MnV5Cr2 [I4/mmm, no. 139] (on the lattice of TiV5Cr2) was studied in SevenNet-l3i5 (machine-learned potential), where its isotropic shear modulus μ (Hill approximation) equals 47.50 GPa, its VRH Young's modulus equals 128.8 GPa, its elastic tensor component C11 equals 218.4 GPa, its elastic tensor component C12 equals 116.5 GPa, its elastic tensor component C13 equals 113.0 GPa and its elastic tensor component C33 equals 223.5 GPa.

Within PET-MAD-S 1.6 (machine-learned potential), ZrTa2Ti3Sn3 [Amm2, no. 38] (on the lattice of Hf2ZrTi3Sn3) is found to have an isotropic shear modulus μ (Hill approximation) of 34.90 GPa, a VRH Young's modulus of 94.22 GPa, a Poisson's ratio νH in the Hill approximation of 0.350, a vL (polycrystal) of 4.219 km/s, an aggregate shear-wave velocity VS of 2.027 km/s and a Debye temperature derived from elastic moduli of 247.1 K.

Zr2Pd2InBi [I-42d, no. 122] was studied in r2SCAN, where its average volume per atom equals 22.1 A^3/atom.

Within PBEsol, Pt4AuNi5 [P4/mmm, no. 123] is found to have an enthalpy of formation of -0.06 eV per atom.